CHCHCHCHCHC dissociation into CHCHCHC and C₂H₂ on the Al-terminated (110) surface of γ-TiAl
functional: harmonic transition-state theory on RPBE//rev-vdW-DF2
log10 k_fwd (s⁻¹) at 200 °C: 4.6
log10 k_fwd (s⁻¹) at 300 °C: 6.2
log10 k_fwd (s⁻¹) at 400 °C: 7.3
lg(k_rev/s⁻¹) at 300 °C, site-normalised, unit coverages: 0.9

reaction Ti(cyclo[CCHCHCHCH])(N(CH3)2)3* → Ti(N(CH3)2)3* + cyclo[CCHCHCHCH]* on Si-terminated C49-TiSi2(021) (axes a < c < b)
functional: harmonic transition-state theory on RPBE//rev-vdW-DF2
log10 k_fwd (s⁻¹) at 200 °C: 3.1
log10 k_fwd (s⁻¹) at 300 °C: 4.9
log10 k_fwd (s⁻¹) at 400 °C: 6.2
lg(k_rev/s⁻¹) at 300 °C, site-normalised, unit coverages: 2.6

H–Si bond scission in adsorbed SiH to give adatoms on fluorine-precovered Ru(0001) (11.8 F atoms/nm²), 1.02 nm² cell
functional: harmonic transition-state theory on r²SCAN+rVV10//rev-vdW-DF2
remark: the same calculation in rev-vdW-DF2 missed its lab check on clean surfaces' barriers; an adsorbed state may be short-lived; only an estimate, as no saddle converged
log10 k_fwd (s⁻¹) at 200 °C: 5.1
log10 k_fwd (s⁻¹) at 300 °C: 6.5
log10 k_fwd (s⁻¹) at 400 °C: 7.4

the reaction cyclo[CCHCHCHCHCH]* + O* → cyclo[CCCHCHCHCH]* + OH* on Mo(110)
functional: harmonic transition-state theory on r²SCAN+rVV10//rev-vdW-DF2
remark: the same calculation in rev-vdW-DF2 missed its lab check on barriers
log10 k_fwd (s⁻¹ per site, unit coverages) at 200 °C: -3.2
log10 k_fwd (s⁻¹ per site, unit coverages) at 300 °C: -0.2
log10 k_fwd (s⁻¹ per site, unit coverages) at 400 °C: 1.9
lg(k_rev/s⁻¹) at 300 °C, site-normalised, unit coverages: 5.9